Computed values

Sn$_{2}$CdO$_{2}$I$_{2}$ [C2/m, no. 12] was studied in r2SCAN+rVV10, where its calculated smallest direct gap equals 2.083 eV.
RhC$_{6}$N$_{6}$H$_{3}$ [P$\bar{3}$1m, no. 162] (-1.2% biaxial strain in the (0001) plane) was studied in Hartree-Fock, where its calculated smallest direct gap equals 15.69 eV.